Computed values

α-cristobalite SiO<sub>2</sub> (101) with silanol number α<sub>OH</sub> = 4.9 nm⁻² (single silanols), surface O atom (bonded to Si, and to Hf of the adsorbate; 0.4 Å below the adsorbate-free surface's top heavy atom) beside the adsorbed product of the step O-Hf(C5H5)(NMe2)2* + H2O → O-Hf(NMe2)2(OH)* + CpH (earlier: HfCp(NMe2)3 binds at O-H and loses NMe2 as HNMe2), surface concentration Γ = 0.61 nm⁻² / HSE06 ΔSCF on r²SCAN+rVV10 geometries (remark: its lab check passed, but had no case like this; the product may have lower forms) / core-level O 1s binding energy (from the vacuum level of the adsorbate-free surface, calibrated to one measured line) 536.92 eV / core-level O 1s binding-energy shift (relative to the substrate's own line) -1.03 eV